Simulation summary

At the PBE level, a (11-20) slab of AlGaO3 [R3c, #161] (7.4 Å film) shows a mean NN distance of 1.857 Å, a film thickness (nucleus to nucleus) of 6.939 Å and a minimum nearest-neighbour distance of 1.768 Å.